MgLaPt₂Al₂ in P3̄m1, #164 was studied in LAK (remark: doubtful: it includes the strain energy of another functional's geometry), where its E_form equals -1.07 eV/atom.
Within PET-OMat-S (machine-learned potential), Hf₂TiCr₃C₂ in P3m1, #156 is found to have an E_form of -0.09 eV/atom.
Within WC, Ca3Fe2O5I2 in I4/mmm (remark: doubtful: it includes the strain energy of another functional's geometry) is found to have an E_form of -2.23 eV/atom.
Within MS-B86bl, GeSi₃C₃ in R3m, #160 (remark: doubtful: it includes the strain energy of another functional's geometry) is found to have an E_form of 0.50 eV/atom.
Zn2VSe4 in I-4 was studied in PBEsol, where its E_form equals -0.48 eV/atom.
Within PBEsol, Sr₂PtI in P2₁/m, #11 is found to have an E_form of -1.16 eV/atom.
Within HSE06, HgPb₃S₃Se in Pmmm, #47 (remark: doubtful: it includes the strain energy of another functional's geometry) is found to have an E_form of -0.39 eV/atom.
Within PBEsol, Bi2AsTe in R-3m is found to have an E_form of -0.05 eV/atom.
Mg₃Zn₅S₆Te₂ in P3m1, #156 was studied in PBEsol, where its E_form equals -0.89 eV/atom.
Within LDA, Ca₆SnSiO₂ in P4/mmm, #123 is found to have an E_form of -1.76 eV/atom.
Within RPA@r2SCAN, Sr₂FeNbO₆ (strontium iron niobate) in Fm3̄m, #225 is found to have an E_form of -2.85 eV/atom.
As measured, AgBiS2 (phase not stated) has a formation enthalpy of -118.6 kJ/mol (298 K, EMF). Within SevenNet-0 (machine-learned potential), AgBiS₂ (silver bismuth disulfide) in R3̄m, #166 is found to have an E_form of -0.24 eV/atom.
Within r2SCAN+rVV10, TiSn₂S₃Se₃ in R3, #146 is found to have an E_form of -0.75 eV/atom.
Within r2SCAN+D3(BJ), Sr2FeO3Cl in P4/nmm is found to have an E_form of -2.67 eV/atom.
PbWF₆ in R3̄, #148 was studied in PBEsol, where its E_form equals -2.30 eV/atom.
Within rSCAN, Mg₄InSe₅ in I4/mmm, #139 (remark: doubtful: it includes the strain energy of another functional's geometry) is found to have an E_form of -1.25 eV/atom.
Within LDA, Cr₂Ir₂Co₂GaSi in P4̄m2, #115 is found to have an E_form of -0.21 eV/atom.
Co6CuAu in P2/m was studied in r2SCAN, where its E_form equals 0.16 eV/atom.
Within RPA@r2SCAN, Pt₂Ge₃ in P3̄m1, #164 (remark: doubtful: it includes the strain energy of another functional's geometry) is found to have an E_form of -0.14 eV/atom.
Within PBEsol, TiTaCo₃Ni in R3m, #160 is found to have an E_form of -0.30 eV/atom.
As measured, As2S3 (amorphous) has a formation enthalpy of -66.9 kJ/mol (298.15 K). Within r2SCAN+D3(BJ), As₂S₃ (diarsenic trisulfide) in Pnma, #62 is found to have an E_form of -0.18 eV/atom.
Within HSE06, MgHgSn₂Sb₄ in I4̄, #82 is found to have an E_form of -0.12 eV/atom.
Ag₃Ga₂BiSe₆ in C2/m, #12 was studied in r2SCAN, where its E_form equals -0.34 eV/atom.
LiNbF₆ (lithium hexafluoroniobate) in R3̄, #148 was studied in LDA (remark: doubtful: it includes the strain energy of another functional's geometry), where its E_form equals -3.37 eV/atom.
Within HSE06, Sc3In3WO12 in R3 is found to have an E_form of -2.59 eV/atom.
WAlO4 in Pmmm was studied in vdW-DF2 (remark: doubtful: it includes the strain energy of another functional's geometry), where its E_form equals -2.60 eV/atom.
AgYIn₂I₆ in R3, #146 was studied in HSE06 (remark: doubtful: the cell's symmetry or starting geometry may have kept it from a lower structure), where its E_form equals -0.98 eV/atom.
Within MS2, MnNiS2O8 in P-3m1 (remark: doubtful: it includes the strain energy of another functional's geometry) is found to have an E_form of -1.41 eV/atom.
Ta₈Sn in I4/mmm, #139 was studied in OFR2 (remark: doubtful: it includes the strain energy of another functional's geometry), where its E_form equals 0.00 eV/atom.
Y₃Pd₂Sn₇ in R3̄m, #166 was studied in MACE-MPA-0 (machine-learned potential), where its E_form equals -0.38 eV/atom.
Within r2SCAN, Ti₃V₂Cr₃ in Immm, #71 is found to have an E_form of 0.14 eV/atom.
Within SevenNet-l3i5 (machine-learned potential), TiNi5 in F-43m is found to have an E_form of -0.28 eV/atom.